First-principles data

Within ωB97M(2) with measured sublimation enthalpies, the reaction Ru(EtCp)(dmpd)(g) + 22/3 H2(g) → Ru(s) + 16/3 C2H4(g) + 10/3 CH4(g) (dmpd: 2,4-dimethylpentadienyl) (remark: the same calculation in ωB97M-V missed its lab check) is found to have a reaction enthalpy at 298 K of -0.66 eV.